Simulation summary

## gas-phase reaction Mn(CO)5 → Mn(CO)4 + CO
r²SCAN-D4//PBE0-D3(BJ) results
remark: this method missed its lab check; a ground state's spin is unsure
bond dissociation enthalpy at 298 K: 200.2 kJ/mol

## the gas-phase reaction ReCp(C2Me2)(CO)2 → ReCp(CO)2 + butyne, C2Me2: 2-butyne, butyne: 2-butyne
CCSD(T)//PBE0-D3(BJ) results
remark: not checked against measurements
bond dissociation enthalpy at 298 K: 207.7 kJ/mol